ωB97M-V//ωB97X-D3(BJ) run on gaseous SnCl2(NH3), name: amminedichlorotin finished: Cl 3p weight in the hole orbital created by vertical ionization = 40 %, Sn 5s weight in the hole orbital created by vertical ionization = 32 %, Sn 5p weight in the hole orbital created by vertical ionization = 22 %, root-mean-square (RMS) radius of the orbital from which the electron is removed in vertical ionization = 2.1 Å
HSE06 on r2SCAN geometries run on amorphous InGaZnO4 (a-InGaZnO4), O atom (bonded to 1 Ga and 2 Zn; 3.48 Å from the defect) at an O vacancy holding one H (charge -1; as H on metal; the missing O was bonded to 1 Ga and 2 Zn; nearest metals Ga at 1.8 Å, Zn at 2.1 Å, In at 2.5 Å, Zn at 3.0 Å and Zn at 3.4 Å) (remark: such values missed their lab check; a learned potential made the glass; metals trap two of the electrons, and in HSE06 such forms are almost never as stable as charge +1; includes a lasting rearrangement of the glass) finished: ¹⁷O quadrupole coupling constant (C_Q) = 5.06 MHz
r2SCAN run on elemental tantalum (space group #229), shear displacement of 1/2[1-11] across the (110) slip plane (remark: not checked against measurements) finished: unstable SFE with out-of-plane relaxation only = 765 mJ/m², fraction of the full slip at which the generalized stacking fault energy peaks, relaxed only along the normal = 0.5, peak restoring shear stress from the GSFE curve, normal-only relaxation = 8.34 GPa
HSE06 + Boltzmann transport with a constant mean free path run on strontium digallide (space group #191), relaxed using the r2SCAN functional (remark: not checked against measurements) finished: orbital contribution to the transverse MR ratio (3-axis avg., B·λ = 100 T·nm) = 0.44 %, orbital contribution to the transverse MR ratio (3-axis avg., B·λ = 1000 T·nm) = 19 %, ordinary (orbital) longitudinal magnetoresistance averaged over three axes at a field–mean-free-path product of 100 T nm = 0.097 %, ordinary (orbital) longitudinal magnetoresistance averaged over three axes at a field–mean-free-path product of 1000 T nm = 4.4 %
r2SCAN run on single Cl-for-O substitution in an amorphous oxide with cation composition In:Ga:Zn = 1:1:4, fourfold O site in the pristine host, with Ga at 1.84 Å, Zn at 1.99 and 2.25 Å, and In at 2.18 Å (remark: a learned potential made the glass; not checked against measurements; one site in one model) finished: reaction energy for filling the oxygen vacancy with ½Cl2 (charge state 0 → +1, Fermi level at the CBM, negative if favorable) = -2.27 eV, reaction energy for filling the oxygen vacancy with ½Cl2 (charge state +2 → +1, Fermi level at the CBM, negative if favorable) = -2.27 eV
B2GP-PLYP-D3(BJ)//ωB97X-D3(BJ) run on dissociative electron ionisation of an isolated RuOF molecule giving neutral RuF, O⁺ and 2 outgoing electrons (remark: not checked against measurements; a ground state's spin is unsure; spin-contaminated) finished: thermochemical reaction threshold ΔE(0 K) = 19.00 eV
transition-state theory on rev-vdW-DF2//r2SCAN+rVV10 run on bare W(110), MoCl5 adsorbed on a full inhibitor layer of trichloro(propyl)silane (bound by Si(nPr)Cl3 → SiC3H7* + 3 Cl*; 1.3 per nm²), less one molecule per cell,, 1.48 nm² cell, gas at 10 Pa (remark: not checked against measurements; the inhibitors move aside, over an unknown barrier; with estimated vibrations) finished: log₁₀ of the equilibrium fractional surface coverage of the undissociated molecule at 400 °C, reactions excluded = 0.0
RPBE run on B2 AgCd (remark: not checked against measurements; the lattice has imaginary phonons at 295 K in one or more functionals) finished: product of bulk resistivity and electron mean free path, ρ₀λ, for constant mean free path = 9.43 ×10⁻¹⁶ Ω m²
ωB97M-V//ωB97X-D3(BJ) run on gas-phase dissociation RuCpH⁻ → RuCp + H⁻ (remark: not checked against measurements; a ground state's spin is unsure) finished: 0 K dissociation energy = 2.95 eV
RPBE on rescaled rev-vdW-DF2 geometries run on subsurface interstitial Cl under the Al/Ni-terminated NiAl(110) surface, 1.4 Cl atoms/nm², most stable site 2.15 to 4.3 Å deep (remark: the same calculation in rev-vdW-DF2 missed its lab check on pure metals) finished: Cl absorption energy relative to gas-phase HCl − ½ H2 (negative = exothermic) = 5.98 eV, ΔE vs. Cl(ads) = 6.62 eV
ωB97M-V/SMD//B3LYP-D4 run on Si nitride Si-N scission by HF (Si(NH2)2F-NHSiH3 cluster, aqueous phase), associative pathway, 3 additional explicit waters, etchant concentration 1 mol/L (remark: this method missed its lab check) finished: complexation free energy at 25 °C (reactant complex minus separated reactants) = 20.2 kJ/mol, Gibbs free energy of the first transition state (Si-F bond formation) relative to the separated reactants at 25 °C = 25.1 kJ/mol, G(first intermediate, adduct) − G(separated reactants) at 25 °C = -48.6 kJ/mol, ΔG of TS2 vs. separated reactants (Si–O formation, 25 °C) = 6.2 kJ/mol, ΔG(separated reactants → adduct Int2) at 25 °C = 2.9 kJ/mol, free energy at 25 °C of the third activated complex (3 hydrogen transfers) with the separated reactants taken as zero = 7.1 kJ/mol
r2SCAN+rVV10//rev-vdW-DF2 run on SiH3 on O-precovered Ru(0001) (11.8 O/nm²), simulation cell of 1.02 nm² in the surface plane (remark: the same calculation in rev-vdW-DF2 missed its lab check on clean surfaces) finished: formation energy with SiH4(g) and H2(g) as reference states = -1.09 eV, change in E_ads with respect to the pristine surface (positive = less strongly bound) = 1.89 eV
DD-r2SCAN run on low quartz (silicon(IV) oxide), Os(Si), energetically preferred configuration in each charge state (remark: the spin is unsure; not checked against measurements) finished: lowest principal value of the force dipole tensor at defect charge q = 0 (positive when it dilates the crystal) = -2.3 eV, intermediate principal elastic dipole component, charge 0 (sign convention: positive = expansive) = 3.4 eV, elastic dipole tensor, max. principal value (q = 0, > 0 for expansion) = 5.3 eV
r2SCAN run on Al1 C1 Ti2 (space group #194), copper diffusion via vacancies, occupying the Al lattice site, associated with a missing Al atom (remark: this method missed its lab check) finished: Ea for diffusion at constant cv = 0.81 eV
RPBE run on In at the Cu Σ11 (113) symmetric tilt GB with [1-10] tilt axis (fcc), solute coverage of one atom per 0.85 nm² (remark: only its sign in r2SCAN was checked against measurements) finished: Rice-Wang change in cleavage work per impurity atom (negative when embrittling), impurity at its minimum-energy site on either cleaved surface = -0.76 eV
binary-encounter-Bethe (BEB) theory on Hartree-Fock orbitals with an ωB97M-V threshold run on gaseous Mo(OH)4, name: tetrahydroxomolybdenum (remark: not checked against measurements; Hartree-Fock's electronic state may differ from DFT's) finished: electron-impact ionization rate constant (Maxwellian EEDF, Te = 2 eV) = 1.9e-16 m³/s, electron-impact ionization rate constant (Maxwellian EEDF, Te = 3 eV) = 1.5e-15 m³/s, electron-impact ionization rate constant (Maxwellian EEDF, Te = 5 eV) = 1e-14 m³/s, electron-impact ionization rate constant (Maxwellian EEDF, Te = 10 eV) = 6.2e-14 m³/s
transition-state theory on rev-vdW-DF2//r2SCAN+rVV10 run on amorphous Al2O3 with 7.2 OH per nm², bis(ethylbenzene)molybdenum adsorbed on a full inhibitor layer of acetylacetone (enol) (bound by Hacac + OH* → C5H7O2* + H2O; 3.6 per nm²), 1.11 nm² cell (remark: not checked against measurements; crowded by its periodic images; one patch of a glass that a learned potential made; the slab has a lower form; with estimated vibrations) finished: activation energy of non-dissociative desorption at 250 °C (Arrhenius) = 0.66 eV, log10 k_des (k_des in s⁻¹) for desorption of the intact molecule at 150 °C = 10.6, log10 k_des (k_des in s⁻¹) for desorption of the intact molecule at 250 °C = 12.1
r2SCAN run on polar orthorhombic (Pca21) HfO2 with Si on 6.25% of the cation sites, with the dopants filling adjacent cation planes in turn, normal to the polar phase's c axis, stress-free, Hf30Si2O64 cell, lowest unconstrained path found for polarization reversal in 32 formula units (remark: not checked against measurements) finished: energy barrier for polarization reversal = 18.1 meV per formula unit
RPBE//rev-vdW-DF2 run on reaction Rh(CH2CHCH2)* + H* → Rh* + CH3CHCH2* on Si-terminated MnP-type RhSi(011) (axes b < a < c) (remark: this method puts whole depositions too far uphill) finished: ΔE_rxn (species adsorbed separately) = 0.72 eV
r2SCAN run on wurtzite AlN (space group P63mc), C on N's site next to a vacancy of N, in the lowest form on its migration path (remark: a rival form or path lies close; not checked against measurements) finished: relaxation volume at charge +2, Fermi level at the top of the valence band = 11.7 Å3, relaxation volume ΔV_rel of the +2 charge state, Fermi energy at the conduction band edge = 25.2 Å3
RPBE//r2SCAN+rVV10 run on β-ZrF4(100) with one extra ZrF4 unit, reaction ZrCl4* → ZrCl4(g) at the added Zr atom (originally bonded to 6 F), lateral cell area of 1.54 nm² (remark: not checked against measurements; a state may be metastable) finished: desorption energy of the volatile etch product = -0.26 eV
rev-vdW-DF2 run on reaction 13 Al(CH3CH(CH2)CH3)3(g) + 3 TiBr4(g) → Ti3Al(s) + 12 Al(CH3CH(CH2)CH3)2Br(g) + 15/2 CH3CH(CH3)CH3(g) + 15/2 CH3C(CH2)CH3(g) (remark: this method missed its lab check, putting depositions too far uphill) finished: reaction energy (electronic) = -0.94 eV, ΔG at 200 °C with each gas at 1 bar = -9.91 eV, ΔG at 300 °C with each gas at 1 bar = -11.71 eV, ΔG at 400 °C with each gas at 1 bar = -13.47 eV
dielectric-dependent range-separated hybrid r2SCAN run on Cl on S's site beside Cl on S's site across the layer in free-standing monolayer 2H-MoS2 (remark: such values missed their lab check) finished: ε(+2/+1) − Ev = 0.62 eV, Ec − ε(+2/+1) = 2.13 eV, Fermi-level position of the +2/+1 charge-state transition, with the vacuum level as zero = -6.04 eV, ε(+1/0) − Ev = 1.53 eV, donor ionization energy (+1/0) = 1.22 eV, Fermi-level position of the +1/0 charge-state transition, with the vacuum level as zero = -5.12 eV
r2SCAN+rVV10 run on amorphous TiO2, reaction Ti-O + NH3 → Ti-NH2 + H-O of one molecule with one Ti-O bond, at one 1.92 Å bond picked for a low transition state, with the attacked Ti bonded to 5 O, and the leaving O to 3 Ti at angles of 105° and 114° to the bond (remark: a learned potential made the glass; other bonds change too) finished: ΔE_ZPE (free gas + empty glass → pre-reactive complex) = 0.15 eV